Computed values

compound  symmetry  system  method  result  measured
orthorhombic ScKF<sub>4</sub>  Cmcm  -  DFT (r2SCAN)  formation enthalpy -3.90 eV per atom  -
tetragonal MnBa<sub>2</sub>SbO<sub>6</sub>  I4/mmm  -  DFT-PBE  largest atom-resolved magnetic moment 3.15 μB; μ<sub>0M</sub> 0.34 T; abs(P(E<sub>F</sub>)) 100 %; FM stabilisation energy against the most favourable competing order 12 meV per magnetic atom  -
monoclinic SnAg<sub>2</sub>Rb<sub>2</sub>Te<sub>4</sub>  P2/c  -  r2SCAN+rVV10  magnetic moment 0.00 μB per atom  -
rhombohedral ZnBiNa<sub>3</sub>S<sub>4</sub>  R3m  -  DD-r2SCANH with spin-orbit coupling  difference between the lowest direct and fundamental band gaps (E<sub>dir</sub> − E<sub>g</sub>) in DD-r2SCANH 0.13 eV  -
Fe2BTe4O12  I212121  -  r2SCAN+U  formation enthalpy -1.41 eV per atom  -
hexagonal VN  P6<sub>3</sub>/mmc  -  DFT-PBE  density 6.21 g/cm^3; cohesive energy 6.38 eV per atom; density of states at the Fermi level 0.55 per eV per atom  VN (NaCl type, Fm-3m): cohesive energy 6.34 eV per atom; VN (rock-salt (B1), Fm-3m): density 6.13 g/cm³ (theoretical density from lattice constant)
monoclinic AgCO<sub>3</sub>  C2/c  -  rev-vdW-DF2  magnetic moment 0.00 μB per atom  -
Li2Al2SeS3  Pc  -  DD-r2SCANH with spin-orbit coupling  difference between the lowest direct and fundamental band gaps (E<sub>dir</sub> − E<sub>g</sub>) in DD-r2SCANH 0.04 eV  -
orthorhombic VOCl<sub>2</sub>  Imm2  -  r2SCAN+U+rVV10  formation enthalpy -1.76 eV per atom  VOCl2 (Immm): formation enthalpy -165 kcal/mol (298 K)
I8In2Pd  C2/m  -  optB86b-vdW  density 4.96 g/cm^3; formation energy ΔE<sub>cp</sub> relative to the most competing phases 44 meV/atom  -
cubic ZnOs<sub>2</sub>Mo  Fm-3m  no spin  DFT-PBE  volume 14.6 A^3/atom  -
hexagonal TaF<sub>3</sub>  P-62m  -  r2SCAN+rVV10  formation enthalpy -2.58 eV per atom  -